First-principles data

| compound | case | theory | remark | isotropic ⁷³Ge hyperfine coupling a [MHz] | axial ⁷³Ge hyperfine coupling b (A∥ = a + 2b) [MHz] |
|---|---|---|---|---|---|
| zinc-blende Si0.5Ge0.5 | missing silicon atom paired with carbon incorporated on the silicon sublattice (V_{Si}–C_{Si}), an ordered alloy, charge +1, spin 1/2, about Cs symmetry, nucleus: Ge with 3 Si at 2.40 to 2.43 Å, 4.16 Å from the atom with the most spin | r2SCAN on HSE06 geometries | sensitive to the k-mesh; the isotropic part lacks core polarization | -65.3 | -8.65 |
| Ge | oxygen at an interstitial site paired with a single vacancy (O_{i}–V_{Ge}), at the measured lattice, charge -1, spin 1/2, about Cs symmetry, nucleus: Ge with 3 Ge at 2.46 to 2.55 Å, 3.19 Å from the atom with the most spin | r2SCAN on HSE06 geometries | probably depends on the cell's size; sensitive to the k-mesh; the isotropic part lacks core polarization | -233 | -6.23 |